DFT results

Formula	Space group	Method	Band gap of the bands used, in HSE06 with spin-orbit coupling [eV]
CaBeSi₂As₄	I4̄	r²SCAN's bands fitted to HSE06's (with spin-orbit coupling)	1.48